Computed values

crystal	space group	system	theory	remark	result
δ-Al3Ni2	P-3m1	sheared by +4.5% between the [1-100] and [11-20] axes	HSE12	-	calculated band gap 0.00 eV
lead titanium tin oxide Pb2TiSnO6	Fm-3m	-	SevenNet-0 (machine-learned potential)	-	volume per atom 13.3 Å3/atom
Ga2Al2NP3	Cm	-	DFT (PBEsol)	-	isotropic shear modulus μ (Hill approximation) 56.68 GPa; E_Hill 143.3 GPa; Hill-averaged Poisson ratio 0.264; empirical-model Hv 8.558 GPa; longitudinal wave speed cL in a polycrystal 7.026 km/s
CuBSeS	P-4	-	WC	-	direction-averaged hole mass mh (harmonic mean) 0.540 m_e
zinc gallium aluminum sulfide ZnGaAlS4	I-4	-	DFT (PBEsol)	-	direction-averaged hole mass mh (harmonic mean) 0.497 m_e
Zr4NiPd3Bi4 intermetallic	Fmm2	-	r²SCAN+rVV10	-	cell length a 6.538 angstrom; lattice parameter b 8.460 angstrom; length of lattice vector c 20.57 angstrom; mass density 9.218 g cm⁻³; mean nearest-neighbour distance 2.710 angstrom
In3Ga2P2Sb3	C2	-	PET-MAD-S 1.6 (machine-learned potential)	-	elastic Debye temperature θD 250.5 K
Ge5Si4C	Imm2	biaxial ε∥ = +1%, (001) plane	GFN1-xTB (tight binding)	-	volume per atom 20.4 Å3/atom
Hf2CSe	P63/mmc	+2.4% (0001) biaxial strain, out-of-plane dimension fixed	DFT (LDA)	-	N(E) within ~0.2 eV of EF 0.188 states/eV per atom
Sr2CaAl7 intermetallic	P-4m2	-	OFR2	-	formation energy from the elements -0.21 eV per atom
Cs2HI	P4/mbm	biaxial ε∥ = +1%, (001) plane	HSE06@PBE	-	calculated band gap 3.82 eV
Cu2CdSiO4	Ama2	-	DFT (PBEsol)	without LO-TO splitting	highest-frequency Γ mode without LO–TO splitting 900 cm^-1
RaCrS2	P4/nmm	no spin	DFT (PBEsol)	-	calculated band gap 0.00 eV
Ba2ZnB2O6	R-3m	-	WC	-	direction-averaged hole mass mh (harmonic mean) 1.229 m_e
KBiSeTe	R3m	-	DFT (LDA)	doubtful	direction-averaged hole mass mh (harmonic mean) 1.327 m_e
Cr4Fe3Ni intermetallic	P-4m2	-	DFT (r2SCAN)	doubtful: it includes the strain energy of another functional's geometry	formation energy from the elements 0.37 eV per atom